Simulation summary

Task: estimate the r2SCAN+rVV10 result for a top Y atom (originally bonded to 3 O and 3 F) carrying 3 H (the surface has 3 F fewer) on bixbyite-structure Y2O3(111) fluorinated to 3.1 F per nm² (A = 1.94 nm² per surface cell).
Answer: net Bader charge on the Y atom 2.13 e, total Bader charge of the ligands -2.22 e, Y atom outward displacement -0.03 Å, shortest Y–surface bond length 2.18 Å and remaining surface coordination of the Y atom, ligands excluded 3